First-principles data

Formula  Space group  Functional  Remark  net magnetization [μB/atom]
NaRu11O47Br  P1  optB86b-vdW  -  0.00
Ga2ZnOs2  I4/mmm  DFT-r2SCAN  the magnetic order is undecided  0.03